Calculated properties

RPBE//r2SCAN+rVV10 run on H/O/TiN(111) with a full O layer on the next-layer N sites and an H:O ratio of 1:3, H sitting on O, reaction O-H* + Ru(dmbd)(CO)3 → O-Ru(CO)3(dmbd·H)* (Ru(dmbd)(CO)3 = tricarbonyl(2,3-dimethylbutadiene)ruthenium), lateral cell area: 0.93 nm² (remark: r2SCAN+rVV10 missed its lab check on barriers; crowded by its periodic images) finished: activation energy from the adsorbed state = 2.49 eV, ETS relative to the separated reactants = 2.74 eV